Q: What does r²SCAN give for Bi substituting for Mg (site 2 of 2) in MgS in Pmmn (1 in 24)?
A: The substitution energy is 3.93 eV.

Task: estimate the BEEF-vdW result for orthorhombic intermetallic Hf3TaNi2 in Fmm2, #42.
Answer: calculated VBM–CBM gap 0.00 eV

Task: estimate the r²SCAN result for a neutral Hg-on-Zn antisite (site 2 of 3) in Cd2HgZn3S6 in P3m1 (36-atom cell).
Answer: avg. 1NN radial relaxation around the defect (+ outward, − inward) 0.183 Å and largest displacement of a host atom 0.206 Å

Q: What does vdW-DF-cx give for a neutral Al interstitial in BaAuAl6 in P4/mmm (32-atom cell, from the pure elements) (remark: doubtful: it includes the strain energy of another functional's geometry)?
A: The energy of formation is 1.17 eV.

Q: What does AM05 give for substitutional Hf on the Al site in hexagonal AlB2 (aluminum diboride) in P6/mmm, #191 (1 in 18)?
A: The density of states N(E) averaged over approximately E_F ± 0.4 eV is 0.114 states/eV per atom.

Task: estimate the SOGGA result for substitutional Co on the Mo site in tetragonal strontium molybdate (1 in 8).
Answer: total spin magnetic moment of the cell 1.002 Bohr magnetons and largest atomic spin magnetic moment 0.488 Bohr magnetons

Q: What does PBEsol give for substitutional Si on the Li site in ferroelectric LN in R3c, #161 (1 in 8) (remark: doubtful)?
A: The substitution energy is 2.28 eV.

Q: What does TASK give for a (010)-oriented surface of monoclinic HgSbTeI in Cm, #8 (6.4 Å film)?
A: The valence band maximum below the vacuum level is 5.11 eV.

Task: estimate the PBEsol result for the (001) surface of InI2 in Pnna (16.6 Å film).
Answer: E_surf 0.05 J m-2

Q: What does HSE06 give for a neutral Sn-site vacancy in orthorhombic intermetallic Pt5Sn in Cmmm, #65 (36-atom cell)?
A: The density of states N(E) averaged over approximately E_F ± 0.4 eV is 0.633 states/eV per atom.

Task: estimate the PBEsol result for a neutral Pu interstitial in PuO in R-3m (28-atom cell, Pu-rich).
Answer: energy of formation 4.86 eV

Task: estimate the BLYP result for monoclinic ZrHgS2 (zirconium mercury sulfide) in C2/c, #15 (remark: doubtful: it includes the strain energy of another functional's geometry).
Answer: heat of formation -1.18 eV atom⁻¹

Task: estimate the PBEsol result for substitutional Ta on the Mo site in rhombohedral ordered W0.875Mo0.125 in R-3m, #166 (1 in 4) (remark: doubtful).
Answer: substitution energy -0.50 eV

Q: What does PET-MAD-S 1.6 (machine-learned potential) give for MgBeZn2Te4 in Pm?
A: The isotropic shear modulus μ (Hill approximation) is 22.50 GPa, the isotropic Young's modulus in the Voigt–Reuss–Hill (VRH) scheme is 57.94 GPa, the maximum zone-centre phonon frequency ω_max of the modelled cell is 420.6 1/cm, the mixing energy relative to BeZnTe2 and MgZnTe2 in the Pmn21 structure is 13.62 meV atom⁻¹, the Poisson's ratio from the Hill-averaged bulk and shear moduli is 0.288 and the longitudinal wave velocity of the polycrystalline aggregate is 3.896 km s⁻¹.

Q: What does PBEsol give for hexagonal ordered NaSe0.5S0.5 in P6_3mc, #186?
A: The density is 2.821 g/cm^3, the avg. NN distance r_NN is 2.608 Å, the lattice constant a is 4.554 Å, the lattice parameter c is 10.29 Å, the mean Se NN distance is 2.312 Å and the mean S NN distance is 2.312 Å.

Measurements on bulk Ca3N2 (α, anti-bixbyite, Ia-3) find a band gap of 1.55 eV.
Q: What does HSEsol give for the (11-20) surface of Ca3N2 in P-3m1 (5.8 Å film)?
A: The calculated minimum direct band gap is 1.309 eV.

Task: estimate the PBEsol result for monoclinic ordered Sn0.5Si0.25Ge0.25O2 in C2, #5.
Answer: one-third of the trace of the high-frequency dielectric tensor 3.120 and orientationally averaged refractive index in the long-wavelength limit 1.766

Task: estimate the r²SCAN result for tetragonal intermetallic Ti4Nb4Ir in I4/mmm, #139.
Answer: density of states N(E) averaged over approximately E_F ± 0.2 eV 1.369 states/eV per atom

Task: estimate the PBEsol result for neutral Ti on the Nb site in hexagonal TiNbGaC (titanium niobium gallium carbide) in P6_3mc, #186 (32-atom cell).
Answer: density of states N(E) averaged over approximately E_F ± 0.4 eV 0.341 states/eV per atom

Task: estimate the N12 result for a substitutional Bi dopant in cubic Cu (copper) in Fm-3m, #225 (1 in 27) (remark: doubtful).
Answer: substitution energy 1.22 eV

Task: estimate the r²SCAN result for monoclinic LaYTa2O8 (lanthanum yttrium tantalum oxide) in C2, #5 (remark: doubtful).
Answer: electron band mass 1.36 m₀

Q: What does r2SCAN+rVV10 give for PtSe2Br2 in C2/m?
A: The heat of formation is -0.50 eV atom⁻¹.

Q: What does PET-OMat-S (machine-learned potential) give for a neutral N-site vacancy (next to 4 Sc and 2 Ti) in orthorhombic Sc3TiN4 (scandium titanium nitride) in Cmmm, #65 (32-atom cell, from the pure elements)?
A: The energy of formation is 3.66 eV.

Q: What does HSE06 give for a (001)-oriented surface of tetragonal SrPd4Si2 (strontium palladium silicide) in P4_2/mnm, #136 (3.8 Å film)?
A: The calculated VBM–CBM gap is 0.00 eV.

Task: estimate the HSE06 result for monoclinic ordered Ba0.5Sr0.5In2P2 in P2/m, #10 (remark: doubtful: it includes the strain energy of another functional's geometry).
Answer: mixing energy relative to SrIn2P2 and BaIn2P2 in the R-3m structure 3.860 meV atom⁻¹

Task: estimate the HSE06 result for InAl2As3 in Cmc21.
Answer: calculated largest gap near E_F 2.015 eV and calculated electronic gap between occupied and empty levels 2.015 eV

Q: What does PBEsol+DMFT give for monoclinic Ag3MnF7 (silver manganese fluoride) in Cm, #8?
A: The max. long-lived d moment (PM state) is 2.954 Bohr magnetons and the highest instantaneous on-site magnetic moment of the d electrons is 3.068 Bohr magnetons.

Q: What does HISS give for a (010)-oriented surface of orthorhombic intermetallic TiNi2CuAl2 in Amm2, #38 (6.3 Å film)?
A: The WF is 4.57 eV.

Q: What does DD-r2SCANH give for substitutional Sb on the Be site in orthorhombic beryllium silicon nitride (1 in 8)?
A: The calculated largest gap near E_F is 2.353 eV, the calculated electronic gap between occupied and empty levels is 1.776 eV and the total spin magnetic moment of the cell is 1 Bohr magnetons.

Task: estimate the PET-OMAD-S (machine-learned potential) result for Au substituting for Ge (6-fold site) in Al6Ge5 in R-3c (1 in 20).
Answer: substitution energy -0.29 eV

Q: What does HSE06 give for a (110)-oriented surface of tetragonal intermetallic Ir8Cu in I4/mmm, #139 (22.9 Å film)?
A: The calculated VBM–CBM gap is 0.00 eV.

Q: What does r²SCAN give for substitutional In on the Sn site (site 2 of 5) in monoclinic Sn5Ge8Si in Cm, #8 (1 in 15)?
A: The substitution energy is 0.24 eV.